Al (No. 225), brittle cleavage along a (111) sheet of Hf solutes occupying Al lattice sites, 3.63 Hf per nm² or 1 per 4 primitive cells of the plane, neutral cell, cut between atomic planes 2.30 Å apart / RPBE on rescaled r2SCAN geometries (remark: the same calculation in r2SCAN missed its lab check) / change in relaxed work of separation per Hf atom (bulk-to-surface segregation energy, negative if embrittling) 0.32 eV / relative change in relaxed work of separation with respect to the pure crystal 11.9 %
scission of SiClI₂* into SiClI* and I* on the (100) face of the δ phase of Ni₂Si terminated by Ni (axes b < a < c) / r2SCAN+rVV10//rev-vdW-DF2 (remark: not checked against measurements; a bond is so stretched that an adsorbate may be little more than its pieces; an adsorbate has partly split) / reaction energy for separately adsorbed reactants and products -0.77 eV
gaseous AuCl2⁺, triplet, cation of: gold dichloride / ωB97M-V//ωB97X-D3(BJ) (remark: the singlet is spin-contaminated, so the true gap is probably about twice this; a ground state's spin is unsure) / singlet–triplet electronic energy gap (E_S − E_T) 0.06 eV
one Rh atom on free-standing monolayer 1H-MoS₂ with one S vacancy in the top face, under 6% biaxial tensile strain, where it lands from above / r2SCAN+rVV10 (remark: this method missed its lab check) / z coordinate relative to the sheet's mid-plane 0.92 Å